DFT results

SevenNet-0 (machine-learned potential) predicts that KAgF2 (Pmma) has an arithmetic mean of the Voigt and Reuss shear moduli of 11.32 GPa, a VRH Young's modulus of 30.98 GPa, a Poisson's ratio νH in the Hill approximation of 0.368, an isotropic aggregate VP of 3.532 km/s, a polycrystalline transverse sound velocity of 1.613 km/s and a Debye characteristic temperature from elastic data of 207.9 K.

DFT (r2SCAN) gives Cs4RbAuO2S (P4/mmm) an arithmetic mean of the Voigt and Reuss shear moduli of 8.85 GPa, a VRH Young's modulus of 23.48 GPa, a C11 of 39.61 GPa, a C12 of 9.03 GPa and a C13 of 13.54 GPa.

rigid-ion Morse (force field) predicts that ZnCoO2 (Pmmm) (remark: doubtful) has an arithmetic mean of the Voigt and Reuss shear moduli of 102.8 GPa, a VRH Young's modulus of 257.3 GPa, a max. Γ phonon freq. (computed cell) of 706.4 cm⁻¹, a Poisson's ratio νH in the Hill approximation of 0.252, an isotropic aggregate VP of 6.662 km/s and a polycrystalline transverse sound velocity of 3.836 km/s.

PET-MAD-S 1.6 (machine-learned potential) gives MgCdSi2As4 (Ama2) an arithmetic mean of the Voigt and Reuss shear moduli of 26.81 GPa, a VRH Young's modulus of 69.62 GPa, a max. Γ phonon freq. (computed cell) of 442.9 cm⁻¹, a ΔE relative to the I-4 configuration of 92.89 meV per atom, a Poisson's ratio νH in the Hill approximation of 0.299 and an isotropic aggregate VP of 4.704 km/s.

MACE-MPA-0 (machine-learned potential) gives MoPd3 (R-3m) an arithmetic mean of the Voigt and Reuss shear moduli of 64.33 GPa, a VRH Young's modulus of 172.4 GPa, a C11 of 283.6 GPa, a C12 of 150.2 GPa, a C13 of 103.7 GPa and a C33 of 337.7 GPa.

MACE-MPA-0 (machine-learned potential) predicts that Fe4NiAl5 (P4/mmm) has an arithmetic mean of the Voigt and Reuss shear moduli of 93.51 GPa, a VRH Young's modulus of 233.1 GPa, a C11 of 221.8 GPa, a C12 of 125.0 GPa, a C13 of 114.9 GPa and a C33 of 224.9 GPa.

PET-OMat-S (machine-learned potential) predicts that Be8ZrTa3 (Fmmm) has an arithmetic mean of the Voigt and Reuss shear moduli of 133.7 GPa, a VRH Young's modulus of 310.1 GPa, a Poisson's ratio νH in the Hill approximation of 0.159, an isotropic aggregate VP of 6.349 km/s, a polycrystalline transverse sound velocity of 4.042 km/s and a Debye characteristic temperature from elastic data of 578.8 K.

MACE-MPA-0 (machine-learned potential) predicts that Ti6CrMn5 (Cmmm) has an arithmetic mean of the Voigt and Reuss shear moduli of 61.42 GPa, a VRH Young's modulus of 163.2 GPa, a Poisson's ratio νH in the Hill approximation of 0.328, an isotropic aggregate VP of 6.138 km/s, a polycrystalline transverse sound velocity of 3.103 km/s and a Debye characteristic temperature from elastic data of 436.9 K.